DFT results

We ran DFT (LDA) on trigonal In3NAs2 (P3m1, trigonal) and found that its calculated band gap is 0.0 eV. We ran DFT (PBE) on orthorhombic Ag4Pd (Ccce, orthorhombic) (with the lattice vectors of Ag4In) and found that its calculated band gap is 0.0 eV. When Zn2STe (P-4m2) (-0.75% biaxial strain in the (110) plane) is calculated with DFT (PBE), the calculated band gap is 0.9 eV. When unstrained ZnS0.5Te0.5 (alloy) is measured, the band gap is 2.36 eV. When trigonal In4Se3S (P3m1, trigonal) is calculated with PBE+rVV10L, the calculated band gap is 0.4 eV. When cubic osmium trioxide (Pm-3m, cubic) is calculated with DFT (PBEsol), the calculated band gap is 0.0 eV. We ran DFT (LDA) on a sheet of HfTiSe4 (+4% uniaxial strain along a shortest lattice vector, other dimensions held) and found that its calculated band gap is 0.0 eV. When rhombohedral BiSb3S3Te3 (R3m, rhombohedral) (-3% [100] uniaxial strain) is calculated with r2SCAN+D4, the calculated band gap is 0.3 eV. When a two-dimensional structure of W2SeTe3 (+3% in-plane uniaxial strain perpendicular to the shortest lattice vector, other dimensions fixed) is calculated with DFT (PBE), the calculated band gap is 1.0 eV. When orthorhombic Sn3Ge3Si4 (Imm2, orthorhombic) is calculated with DFT (PBEsol), the calculated band gap is 0.0 eV. We ran DFT (PBEsol) on monoclinic lutetium tantalate (Pc, monoclinic) and found that its calculated band gap is 3.5 eV. We ran GW (G0W0@PBE) on h-boron nitride (P63/mmc, hexagonal) and found that its calculated band gap is 5.1 eV. When BN (P63/mmc) is measured, the band gap is 6.4 eV (hexagonal, approximate). When hexagonal LiCo6B4 (P-6m2, hexagonal) (with the lattice vectors of LiCo6P4) is calculated with DFT (PBEsol), the calculated band gap is 0.0 eV. We ran r2SCAN+D4 on trigonal MgZn2S2Se (P3m1, trigonal) (at a pressure of 2 GPa) and found that its calculated band gap is 2.5 eV. When tetragonal Pb2HfTiO6 (P4/mmm, tetragonal) is calculated with DFT (r2SCAN), the calculated band gap is 2.0 eV. We ran r2SCAN+rVV10 on orthorhombic GeSi3C4 (Pmm2, orthorhombic) (at a pressure of 2 GPa) and found that its calculated band gap is 0.0 eV. When monoclinic HfNiGeSi (Pm, monoclinic) (+1.2% isotropic strain within the (001) plane) is calculated with SCAN, the calculated band gap is 0.0 eV. When hexagonal Y2ScAlO6 (P-6m2, hexagonal) is calculated with hybrid DFT (HSE06), the calculated band gap is 4.9 eV. When hexagonal AlWN2 (P-6m2, hexagonal) (with the lattice vectors of VWN2) is calculated with DFT (PBEsol), the calculated band gap is 0.0 eV. When monoclinic SnPI (Cm, monoclinic) (+1.12% shear, axes [010] and [001]) is calculated with DFT (PBEsol), the calculated band gap is 0.4 eV. We ran HSEsol on FeP2S4 (Pnma) (at 3 GPa) (remark: doubtful) and found that its calculated band gap is 1.5 eV. When triclinic Ga3Al3AsP5 (P1, triclinic) is calculated with HSE06@PBE, the calculated band gap is 2.2 eV. We ran WC on rhombohedral InGaAl2Se6 (R3, rhombohedral) (+1% [11-20] uniaxial strain) (remark: doubtful: the gap is so narrow that the bands may be crossed or inverted) and found that its calculated band gap is 0.0 eV. When orthorhombic TiWAs2 (Imm2, orthorhombic) (-0.5% isotropic strain within the (010) plane) is calculated with optB88-vdW, the calculated band gap is 0.0 eV. We ran DFT (PBEsol) on Al3InB2N6 (P1) and found that its calculated band gap is 3.1 eV. We ran DFT (PBE) on orthorhombic Ni3AgCu2Bi2 (Pmm2, orthorhombic) (uniaxially strained by -2.4% along [010], zero transverse strain) and found that its calculated band gap is 0.0 eV. We ran hybrid DFT (HSE06) on tetragonal Ba2CeSnO6 (P4/mmm, tetragonal) and found that its calculated band gap is 4.3 eV. When rhombohedral In2Ga3P5 (R3m, rhombohedral) (-1.5% isotropic strain within the (0001) plane) is calculated with DFT (PBEsol), the calculated band gap is 0.9 eV. Experiment gives Ga0.6In0.4P (alloy, F-43m) an optical gap of 1.85 eV (approximate, 3.5-4 nm film made by ion implantation on GaP(111), optical absorption). We ran SCAN on cubic AuGaAl (F-43m, cubic) (+3% isotropic strain within the (001) plane) and found that its calculated band gap is 0.0 eV. When tetragonal K3Cl2Br (I4/mmm, tetragonal) (+3% [110] uniaxial strain) is calculated with HSE06@PBE, the calculated band gap is 5.9 eV. When trigonal Cr3O (P-31c, trigonal) (-1.2% [0001] uniaxial strain) is calculated with DFT (PBE), the calculated band gap is 0.0 eV. When monoclinic Mg2CdSnO4 (Pm, monoclinic) is calculated with HSE06@PBE, the calculated band gap is 1.3 eV. When delta-zirconium dihydride (Fm-3m, cubic) is calculated with DFT (PBE), the calculated band gap is 0.0 eV.